{"formula": "MgSnN2", "sg": "I-42d", "xc": "TASK", "me* [m0]": 0.21}
{"formula": "ordered Ga0.75Al0.25As0.75Sb0.25", "sg": "Amm2, No. 38", "xc": "HSE06", "me* [m0]": 0.10}
{"formula": "PtVO4", "sg": "I41md, No. 109", "xc": "TASK", "remark": "not the ground state; doubtful", "me* [m0]": 2.58}
{"formula": "AgYSr2Se4", "sg": "P2/m, No. 10", "xc": "r2SCAN", "me* [m0]": 0.46}
{"formula": "Hg2GeTe4", "sg": "I-42m", "xc": "r2SCAN", "me* [m0]": 0.10}
{"formula": "CaRbAt3", "sg": "P63/mmc, No. 194", "xc": "PBEsol", "me* [m0]": 0.24}
{"formula": "BaZn2Pb3S6", "sg": "C2/m", "xc": "r2SCAN", "remark": "doubtful", "me* [m0]": 0.36}
{"formula": "rock-salt CsF", "sg": "Fm-3m, No. 225", "xc": "PBEsol", "me* [m0]": 0.40}
{"formula": "Sr3Bi2O8", "sg": "R-3m", "xc": "r²SCAN+D3(BJ)-ATM", "me* [m0]": 0.33}
{"formula": "ordered Sn0.5Si0.5O2", "sg": "P2221, No. 17", "xc": "r2SCAN", "me* [m0]": 0.65}
{"formula": "MgCaSrP2", "sg": "Cmc21, No. 36", "xc": "PBEsol", "me* [m0]": 0.33}
{"formula": "HgCaO2", "sg": "P63/mmc, No. 194", "xc": "r2SCAN", "me* [m0]": 0.59}
{"formula": "ordered Hg0.75Zn0.25S0.75Te0.25", "sg": "R3m, No. 160", "xc": "TASK", "me* [m0]": 0.09}
{"formula": "NbBiSn2O6", "sg": "R3, No. 146", "xc": "rVV10", "me* [m0]": 1.14}
{"formula": "CaAlBiO", "sg": "P63mc", "xc": "SOGGA11", "me* [m0]": 0.18}
{"formula": "PtHfLi4O6", "sg": "C2, No. 5", "xc": "HSE06", "me* [m0]": 2.06}
{"formula": "FrGe2F5", "sg": "I4/mmm", "xc": "r2SCAN", "me* [m0]": 2.68}
{"formula": "HfAuAl", "sg": "F-43m", "xc": "MS2", "me* [m0]": 0.30}
{"formula": "IrLiK2Cl6", "sg": "I4/m, No. 87", "xc": "r2SCAN", "remark": "doubtful", "me* [m0]": 1.23}
{"formula": "Al4Pt4VTa3", "sg": "P-43m, No. 215", "xc": "HISS", "me* [m0]": 0.30}
{"formula": "Zn2MgS2Se", "sg": "I-4m2, No. 119", "xc": "GLLB-SC", "me* [m0]": 0.21}
{"formula": "TaGaO4", "sg": "Cmmm, No. 65", "xc": "LDA", "me* [m0]": 0.59}
{"formula": "LiLu2O3H", "sg": "Immm", "xc": "r2SCAN", "me* [m0]": 0.44}
{"formula": "SnPbSi2O8", "sg": "Cmmm", "xc": "PBEsol", "me* [m0]": 0.21}